Calculated properties

transition-state theory on RPBE//r2SCAN+rVV10 predicts that the etch step (*N)2(*NH)SiF + HF(g) → (*N)2SiF2···*NH2 (HF adding across the Si-N back bond (to *NH)) on β-Si₃N₄(0001) with 6.0 × 10¹⁴ F/cm² and 6.0 × 10¹⁴ NH/cm² (1.50 nm² cell) (remark: r2SCAN+rVV10 missed its lab check on barriers) has a log10 of the rate of passage through the TS in s⁻¹ per free site from the gas-phase reactant at 1 Torr and 25 °C of -22.8, a log10 of the rate of passage through the TS in s⁻¹ per free site from the gas-phase reactant at 1 Torr and 250 °C of -12.1 and a log10 of the rate of passage through the TS in s⁻¹ per free site from the gas-phase reactant at 1 Torr and 600 °C of -6.3.
transition-state theory on r2SCAN+rVV10 predicts that the reaction PH3(g) → PH2* + H* (dissociative adsorption) at the two atoms of one dimer (bare Si and bare Si) on clean silicon (001) surface with a 2×1 reconstruction (2.36 nm² cell) (remark: this method missed its lab check on barriers) has a log rate (base 10, s⁻¹ per free site) with the gas at 1 Torr as the initial state, at 1000 °C of 4.6, a log10 of the rate coefficient in s⁻¹ for crossing the barrier out of the adsorbed state at 400 °C of 7.8, a log10 of the rate coefficient in s⁻¹ for crossing the barrier out of the adsorbed state at 600 °C of 8.9, a log10 of the rate coefficient in s⁻¹ for crossing the barrier out of the adsorbed state at 800 °C of 9.6 and a log10 of the rate coefficient in s⁻¹ for crossing the barrier out of the adsorbed state at 1000 °C of 10.0.
transition-state theory on r2SCAN+rVV10 predicts that the reaction SiH2Cl2(g) → SiH2Cl* + Cl* (dissociative adsorption; the two halves go to facing atoms of two dimer rows) at whichever two nearby dimer atoms give the lowest path (bare Ge and bare Ge) on clean Ge(001)-(2×1) under +1.5% biaxial strain (2.64 nm² cell) (remark: this method missed its lab check on barriers) has a log rate (base 10, s⁻¹ per free site) with the gas at 1 Torr as the initial state, at 400 °C of 4.4 and a log rate (base 10, s⁻¹ per free site) with the gas at 1 Torr as the initial state, at 500 °C of 4.0.
transition-state theory on r2SCAN+rVV10 predicts that the reaction SiCl2(g) + CH3* → CH2(SiHCl2)* (insertion in a surface bond) at a surface C atom at a step's edge on otherwise hydrogen-covered (0001) face of 4H-SiC with bilayer steps (a neighbouring C bears H, 2.62 nm² cell) (remark: not checked against measurements) has a log rate (base 10, s⁻¹ per free site) with the gas at 1 Torr as the initial state, at 1100 °C of -3.6, a log rate (base 10, s⁻¹ per free site) with the gas at 1 Torr as the initial state, at 1350 °C of -2.7, a log rate (base 10, s⁻¹ per free site) with the gas at 1 Torr as the initial state, at 1600 °C of -2.0, a log10 of the rate coefficient in s⁻¹ for crossing the barrier out of the adsorbed state at 1100 °C of 5.7, a log10 of the rate coefficient in s⁻¹ for crossing the barrier out of the adsorbed state at 1350 °C of 6.7 and a log10 of the rate coefficient in s⁻¹ for crossing the barrier out of the adsorbed state at 1600 °C of 7.5.
transition-state theory on RPBE//r2SCAN+rVV10 predicts that the reaction GeH4(g) → GeH3* + H* (dissociative adsorption; GeH3 goes to the Ga rest atom and H to the Ga adatom) at an adatom and the nearest rest atom (bare Ga and bare Ga) on clean (2×2)-reconstructed GaN(0001) with gallium adatoms (1.05 nm² cell) (remark: r2SCAN+rVV10 missed its lab check on barriers) has a log rate (base 10, s⁻¹ per free site) with the gas at 1 Torr as the initial state, at 700 °C of -0.3, a log rate (base 10, s⁻¹ per free site) with the gas at 1 Torr as the initial state, at 900 °C of 0.5 and a log rate (base 10, s⁻¹ per free site) with the gas at 1 Torr as the initial state, at 1100 °C of 1.0.
transition-state theory on rev-vdW-DF2//r2SCAN+rVV10 gives the etch step HBr(g) → Br (on 3 Au) + H (on 1 Au) (HBr breaking its H-Br bond) on clean Au(111) slab (1.16 nm² cell) (remark: not checked against measurements) a lg(r/s⁻¹) per free surface site at 25 °C, starting from the gas at a pressure of 1 Torr of 2.8, a lg(r/s⁻¹) per free surface site at 250 °C, starting from the gas at a pressure of 1 Torr of 2.8, a lg(r/s⁻¹) per free surface site at 600 °C, starting from the gas at a pressure of 1 Torr of 3.0, a log10 of the unimolecular rate constant in s⁻¹ at 25 °C, adsorbed state to transition state of 8.2, a log10 of the unimolecular rate constant in s⁻¹ at 250 °C, adsorbed state to transition state of 9.9 and a log10 of the unimolecular rate constant in s⁻¹ at 600 °C, adsorbed state to transition state of 10.8.
transition-state theory on RPBE//r2SCAN+rVV10 predicts that the etch step (*O)3SiF + CH3F(g) → (*O)2SiF2 + *OCH3 (CH3F breaking the Si-O back bond) on (101) surface of α-cristobalite SiO₂ with 4.9 fluorine atoms per square nanometer (1.63 nm² cell) (remark: r2SCAN+rVV10 missed its lab check on barriers) has a log10 of the rate of passage through the TS in s⁻¹ per free site from the gas-phase reactant at 1 Torr and 25 °C of -46.6, a log10 of the rate of passage through the TS in s⁻¹ per free site from the gas-phase reactant at 1 Torr and 250 °C of -25.4 and a log10 of the rate of passage through the TS in s⁻¹ per free site from the gas-phase reactant at 1 Torr and 600 °C of -13.9.
transition-state theory on RPBE//r2SCAN+rVV10 gives the etch step *HfCl2 + HCl(g) → *HfCl2-Cl + H (on 1 O) (HCl splitting its H-Cl bond) on chlorinated monoclinic HfO₂(1̄11) at 2.3 terminal plus 6.9 bridging Cl per nm² (at a site where one Hf atom starts bonded to O at 1.98, O at 2.03, O at 2.06, O at 2.17, O at 2.31, Cl at 2.42, Cl at 2.73 Å, 1.31 nm² cell) (remark: not checked against measurements; includes the strain of a crowded layer) a lg(r/s⁻¹) per free surface site at 25 °C, starting from the gas at a pressure of 1 Torr of -48.9, a lg(r/s⁻¹) per free surface site at 250 °C, starting from the gas at a pressure of 1 Torr of -27.0 and a lg(r/s⁻¹) per free surface site at 600 °C, starting from the gas at a pressure of 1 Torr of -15.3.
transition-state theory on HSE06-D3(BJ)//r2SCAN+rVV10 predicts that the reaction SiH2Cl2(g) → SiH2Cl* + Cl* (dissociative adsorption) at the two atoms of one dimer (bare Si and bare Si) on hydrogen-covered Si(001)-(2×1) surface, apart from the reaction site, with one germanium atom directly underneath that site (2.36 nm² cell) (remark: r2SCAN+rVV10 missed its lab check on barriers) has a log rate (base 10, s⁻¹ per free site) with the gas at 1 Torr as the initial state, at 400 °C of 4.3, a log rate (base 10, s⁻¹ per free site) with the gas at 1 Torr as the initial state, at 600 °C of 3.7, a log rate (base 10, s⁻¹ per free site) with the gas at 1 Torr as the initial state, at 800 °C of 3.3 and a log rate (base 10, s⁻¹ per free site) with the gas at 1 Torr as the initial state, at 1000 °C of 3.1.
transition-state theory on rev-vdW-DF2//r2SCAN+rVV10 predicts that the reaction O-H* + SiCl4 → O-SiCl3* + HCl (first ligand exchange) on a-InGaZnO₄ at a surface coverage of 6.9 OH/nm² (1.16 nm² cell) (remark: r2SCAN+rVV10 missed its lab check on barriers; a higher saddle may lie on the way; one patch of a glass that a learned potential made) has a lg(r/s⁻¹) per vacant site for reaction from the gas phase at 400 °C and 1 Torr of 4.3, a common logarithm of the rate coefficient in s⁻¹ for reaction from the adsorbed state at T = 100 °C of 9.1, a common logarithm of the rate coefficient in s⁻¹ for reaction from the adsorbed state at T = 200 °C of 10.1, a common logarithm of the rate coefficient in s⁻¹ for reaction from the adsorbed state at T = 300 °C of 10.8 and a common logarithm of the rate coefficient in s⁻¹ for reaction from the adsorbed state at T = 400 °C of 11.2.